Simulation summary

Q: What does MACE-MPA-0 (machine-learned potential) give for ruthenium cobalt nickel germanide (RuCo3Ni4Ge4) [P3m1]?
A: The enthalpy of formation is -0.15 eV/atom.

Task: estimate the r2SCAN result for Mg4Ge3Se5Te2 [R3m].
Answer: enthalpy of formation -0.76 eV/atom

Q: What does rSCAN give for copper aluminum tungsten oxide (CuAlW2O8) [P-3m1] (remark: doubtful: it includes the strain energy of another functional's geometry)?
A: The enthalpy of formation is -2.20 eV/atom.

Task: estimate the HSE06 result for CuCdGe2P3As [P1] (remark: doubtful: it includes the strain energy of another functional's geometry).
Answer: enthalpy of formation -0.04 eV/atom

Task: estimate the HSE06 result for SnMoS2Se2 [C2/m] (remark: doubtful: it includes the strain energy of another functional's geometry).
Answer: enthalpy of formation -0.32 eV/atom

Task: estimate the r2SCAN result for Ti6InSn intermetallic [Pm-3].
Answer: enthalpy of formation -0.25 eV/atom

Task: estimate the rev-vdW-DF2 result for ordered Zr0.2Ti0.8N [I4/mmm] (remark: doubtful: it includes the strain energy of another functional's geometry).
Answer: enthalpy of formation -1.94 eV/atom

Q: What does BEEF-vdW give for CoRh6Pt intermetallic [P4/mmm] (remark: doubtful: it includes the strain energy of another functional's geometry)?
A: The enthalpy of formation is 0.05 eV/atom.

Task: estimate the HSE06 result for PbB2HfO6 [R-3].
Answer: enthalpy of formation -2.67 eV/atom

Q: What does PBEsol give for HfSiGe2 [Amm2]?
A: The enthalpy of formation is 0.24 eV/atom.

Task: estimate the LDA result for Ta2FeTeS5 [Cm] (remark: doubtful: it includes the strain energy of another functional's geometry).
Answer: enthalpy of formation -0.94 eV/atom

Task: estimate the MACE-MPA-0 (machine-learned potential) result for Ni3AgCu2Sn2 intermetallic [R3m].
Answer: enthalpy of formation -0.01 eV/atom

Q: What does AM05 give for lanthanum platinum indium silicide (La2Pt4InSi3) [P-4m2] (remark: doubtful: it includes the strain energy of another functional's geometry)?
A: The enthalpy of formation is -1.02 eV/atom.

Q: What does PET-OMat-S (machine-learned potential) give for ScTi3Si2 [Fmm2]?
A: The enthalpy of formation is -0.61 eV/atom.

Q: What does LDA give for ordered ZrI2.5Br0.5 [Amm2]?
A: The enthalpy of formation is -1.43 eV/atom.

Q: What does SCAN give for CsSnBiBr6 [P-31m] (remark: doubtful: it includes the strain energy of another functional's geometry)?
A: The enthalpy of formation is -1.12 eV/atom.